Hf₂S₂SeTe, isolated sheet | GGA-PBEsol | electron affinity χ 4.92 eV
AlGa2PAs2 (Imm2), (100) surface, 8.0 Å film | HSE06@PBE | electron affinity χ 3.78 eV
CuPt-ordered GaAlAs2 (R3m), (11-20) surface, 10.0 Å film | revPBE+D3(BJ) | electron affinity χ 4.12 eV
monoclinic SnSSe (#12), isolated sheet, 3-layer | PBEsol+D3 | electron affinity χ 5.34 eV
rhombohedral CaPbS₂ (#166), (11-20) face, t_film = 4.1 Å | GGA-PBEsol | electron affinity χ 2.39 eV
zinc-blende AlAs (F-43m), (110) surface, 10.1 Å film | GGA-PBE | electron affinity χ 4.51 eV [measured: AlAs (F-43m): electron affinity = 3.5 eV (approximate value)]
WMo₂S₃Se₃, isolated sheet | GGA-PBEsol (remark: doubtful) | electron affinity χ 3.99 eV
Ge2CO2 (I-4m2), sheet, 1 layer | PBE+D3(BJ) | electron affinity χ 5.84 eV